{"formula": "Li2MgB2", "sg": "R-3m", "xc": "r²SCAN+rVV10", "modulus of elasticity in shear [GPa]": 35, "modulus of elasticity in tension [GPa]": 85}
{"formula": "NaSrAu2Sb2", "sg": "P-3m1", "xc": "DFT-r2SCAN", "modulus of elasticity in shear [GPa]": 16, "modulus of elasticity in tension [GPa]": 41}